First-principles data

We ran PET-MAD-S 1.6 (machine-learned potential) on ordered Sc0.125Ga0.25Al0.625N [No. 111] and found that its G_H is 106.5 GPa, its E_Hill is 269.2 GPa, its stiffness matrix element C11 is 272.5 GPa, its stiffness matrix element C12 is 147.7 GPa, its stiffness matrix element C13 is 147.8 GPa and its stiffness matrix element C33 is 275.8 GPa. When AlPb2VO6 [No. 38] is calculated with PET-MAD-S 1.6 (machine-learned potential), the G_H is 57.02 GPa, the E_Hill is 145.8 GPa, the Poisson's ratio ν_H in the Hill approximation is 0.278, the longitudinal acoustic velocity (polycrystalline average) is 4.730 km/s, the v_t (polycrystal) is 2.621 km/s and the Debye temperature from elastic constants is 382.1 K. We ran PET-OMAD-S+D3(BJ) (machine-learned potential) on MgCd2Se3 [P63mc] and found that its G_H is 11.86 GPa, its E_Hill is 33.13 GPa, its stiffness matrix element C11 is 70.61 GPa, its stiffness matrix element C12 is 49.81 GPa, its stiffness matrix element C13 is 40.13 GPa and its stiffness matrix element C33 is 78.22 GPa. When InAl2P3 [P3m1] is calculated with GFN1-xTB (tight binding), the G_H is 30.71 GPa, the E_Hill is 80.29 GPa, the stiffness matrix element C11 is 113.5 GPa, the stiffness matrix element C12 is 49.55 GPa, the stiffness matrix element C13 is 42.40 GPa and the stiffness matrix element C33 is 129.7 GPa. We ran PET-MAD-S 1.6 (machine-learned potential) on Ba2Hf2N3H3 [P-4m2] and found that its G_H is 66.70 GPa, its E_Hill is 165.2 GPa, its stiffness matrix element C11 is 193.7 GPa, its stiffness matrix element C12 is 72.46 GPa, its stiffness matrix element C13 is 58.22 GPa and its stiffness matrix element C33 is 182.3 GPa. We ran PET-MAD-S 1.6 (machine-learned potential) on WTiO4 [No. 65] and found that its G_H is 89.25 GPa and its E_Hill is 238.4 GPa. We ran optB88-vdW on cubic InN and found that its G_H is 48.49 GPa, its E_Hill is 127.1 GPa, its stiffness matrix element C11 is 147.6 GPa, its stiffness matrix element C12 is 93.62 GPa, its stiffness matrix element C44 is 71.75 GPa and its Poisson's ratio ν_H in the Hill approximation is 0.310. When VWN2 [No. 194] is calculated with PET-OMat-S (machine-learned potential), the G_H is 252.0 GPa, the E_Hill is 613.7 GPa, the stiffness matrix element C11 is 650.9 GPa, the stiffness matrix element C12 is 211.9 GPa, the stiffness matrix element C13 is 183.1 GPa and the stiffness matrix element C33 is 812.0 GPa.